{"compound": "clean (110)-oriented RuAl surface", "system": "surface Al atom (bonded to 6 Ru and 4 Al, and to As of the adsorbate; level with the adsorbate-free surface's top heavy atom) beside reacted AsH3 (split into AsH (on Al and Ru) and 2 × H (on Ru)), surface concentration Γ = 1.00 nm⁻²", "method": "r²SCAN on r²SCAN+rVV10 geometries", "remark": "other products may be lower", "Bader charge of Al (ground state) [e]": 1.88, "Bader charge of Al (with the core hole, counting its charge) [e]": 0.43}